First-principles data

| Formula | System | Method | Remark | Result |
|---|---|---|---|---|
| acac transfer from adsorbed Al(acac)I2 to the Al/Co-terminated CoAl(110) surface to leave adsorbed AlI2 | acac: acetylacetonate | rev-vdW-DF2 | the program warned about an electronic state; the barrier may be far too high, as the path may not begin at the reactant's lowest pose | transition-state Al–O bond length for the bond being broken 2.81 Å; ν‡ (magnitude of the imaginary frequency, fixed slab) 24 cm-1; q_Bader(ads) at the TS -1.30 e; ZPE correction to Ea,fwd -0.09 eV |
| reaction Al(CH3CH(CH2)CH3)2(acac)* → Al(CH3CH(CH2)CH3)2* + acac* on Al-terminated θ-CuAl2(001) | acac: acetylacetonate | rev-vdW-DF2 | DFT didn't follow the whole path | transition-state Al–O bond length for the bond being broken 1.89 Å; ν‡ (magnitude of the imaginary frequency, fixed slab) 35 cm-1; ZPE correction to Ea,fwd -0.06 eV |
| reaction Al(acac)(CH3)* → Al(CH3)* + acac* on Al-terminated RuAl(100) | acac: acetylacetonate | rev-vdW-DF2 | - | transition-state Al–O bond length for the bond being broken 3.28 Å; ν‡ (magnitude of the imaginary frequency, fixed slab) 38 cm-1; q_Bader(ads) at the TS -1.44 e; ZPE correction to Ea,fwd -0.06 eV |